1. α-cristobalite SiO2(101) with 4.9 single silanols per nm², reaction O-H* + Ti(NEtMe)4 → O-Ti(NEtMe)3* + HNEtMe (first ligand exchange), 1.63 nm² cell: rev-vdW-DF2//r2SCAN+rVV10 (remark: r2SCAN+rVV10 missed its lab check on barriers; a higher saddle may lie on the way; the saddle covers only a later part of the step) activation barrier (from the start of the path) 0.27 eV, transition-state energy (relative to the separated reactants) -1.12 eV, overall barrier (largest rise from any state to a later one, desorption included) 0.35 eV
2. Ge(100)-(2×1) with SH-Ge-Ge-H dimers, all oriented the same way along the row, reaction S-H* + InMe3 → S-InMe2* + CH4 (first ligand exchange), 1.28 nm² supercell: RPBE//r2SCAN+rVV10 (remark: r2SCAN+rVV10 missed its lab check on barriers) activation barrier (from the adsorbed state) 0.54 eV, transition-state energy (relative to the separated reactants) 0.76 eV, reverse barrier (from the adsorbed products) 2.21 eV, overall barrier (largest rise from any state to a later one, desorption included) 0.76 eV